Calculated properties

BiInSb2Te6 in C2, C2 order with 58% unlike pairs by DFT (LDA) (remark: doubtful: it includes the strain energy of another functional's geometry) => energy per atom referenced to the Imm2-ordered phase with 67% unlike pairs 0.559 meV per atom